With r2SCAN meta-GGA, we obtain for Ga1 Pt2 Sn2 [P$\bar{3}$m1] a mass density of 11.59 g cm⁻³, an E$_{coh}$ per atom of 4.51 eV atom⁻¹ and a N(E$_F$) of 0.373 per eV per atom. Calculations on Ba1 Mg1 Na2 O8 V2 [P$\bar{3}$m1] with r2SCAN meta-GGA yield a mass density of 3.84 g cm⁻³, a decomposition energy (negative if stable) of -22 meV atom⁻¹ and an E$_{coh}$ per atom of 5.49 eV atom⁻¹. With r2SCAN meta-GGA, we obtain for Ca2 Sb2 Sr1 [P$\bar{3}$m1] a mass density of 3.74 g cm⁻³, a decomposition energy (negative if stable) of -24 meV atom⁻¹ and an E$_{coh}$ per atom of 3.47 eV atom⁻¹. With r2SCAN meta-GGA, we obtain for Bi1 F4 K1 [I4$_1$/amd] a mass density of 5.51 g cm⁻³ and a decomposition energy (negative if stable) of 29 meV atom⁻¹. With r2SCAN meta-GGA, we obtain for Ni1 Si2 Tb1 [Cmcm] a mass density of 7.03 g cm⁻³, a decomposition energy (negative if stable) of -31 meV atom⁻¹ and a N(E$_F$) of 0.35 per eV per atom. Experiment gives LaSi (Pnma) a density of 5.43 g/cm³ (X-ray). With r2SCAN meta-GGA, we obtain for LaSi [Cmcm] a mass density of 5.35 g cm⁻³, an E$_{coh}$ per atom of 5.11 eV atom⁻¹ and a N(E$_F$) of 0.462 per eV per atom. Calculations on LaCuSi [P63/mmc] with r2SCAN meta-GGA yield a mass density of 5.95 g cm⁻³, a decomposition energy (negative if stable) of -44 meV atom⁻¹, an E$_{coh}$ per atom of 4.84 eV atom⁻¹ and a N(E$_F$) of 0.25 per eV per atom. With DFT (PBE), we obtain for Au3 La2 Si3 Sr1 [P$\bar{6}$m2] a mass density of 8.00 g cm⁻³, a decomposition energy (negative if stable) of -9 meV atom⁻¹, an E$_{coh}$ per atom of 4.45 eV atom⁻¹ and a N(E$_F$) of 0.38 per eV per atom.